Compound & Space group & Method & Formation energy [eV atom⁻¹] \\
\hline
B₂AsP & P3m1 & r2SCAN+rVV10 & -0.27 \\